First-principles data

the Ta-Ru-Sn compound Ta₃Ru₈Sn₅ (R3̄m) was studied in r²SCAN, where its net spin moment equals 0.2 Bohr magnetons per atom.
Within r²SCAN, the zirconium indium carbide Zr₃InC (Pm3̄m) is found to have a mean atomic volume of 19 A^3/atom.
Within r2SCAN+rVV10, the niobium vanadium oxide Nb₅V₇O₃₀ (P2) is found to have a mean atomic volume of 13 A^3/atom.
FeNiSb₂TiZr (R3m) was studied in r2SCAN+rVV10, where its D_calc equals 7.72 g/cc, its formation energy with respect to competing phases equals 23 meV atom⁻¹ and its cohesive energy Ec equals 5.00 eV/atom.
Within r2SCAN+rVV10, the (100) surface plane of beryllium zirconium tantalum bromide BeZr₄Ta₂Br₁₂ (P1̄) is found to have a valence band maximum below the vacuum level of 4.0 eV.
Ba₃₂CuF₁₅O₄₈Y₁₆ (Cm) was studied in r²SCAN, where its formation enthalpy equals -3.4 eV/atom.
Ba2Ca13Pt6In3 (C2/m) was studied in GGA-PBEsol, where its surface energy of the most stable facet and termination equals 0.46 J m⁻².
the barium manganese cobalt arsenide BaMn₂Co₄As₄ (I4/mmm) was studied in r²SCAN, where its D_calc equals 7.13 g/cc, its formation energy with respect to competing phases equals 80 meV atom⁻¹, its cohesive energy Ec equals 3.98 eV/atom and its density of states at the Fermi energy equals 0.54 per eV per atom.
The (101) surface plane of barium oxide Ba₂O (P4/nmm) was studied in r2SCAN+rVV10, where its surface energy σ equals 0.4 J m⁻².
Lu₂S₁₀SrY₉Zn₂ (P4/nmm) was studied in r²SCAN, where its net spin moment equals 0.0 Bohr magnetons per atom.
the molybdenum nitride Mo₅N₆ (P6₃/mcm) was studied in r²SCAN, where its modulus of rigidity equals 180 GPa and its modulus of elasticity equals 452 GPa.
La4Pd2ThTe8 (I-4) was studied in r2SCAN+rVV10, where its formation enthalpy equals -1.6 eV/atom.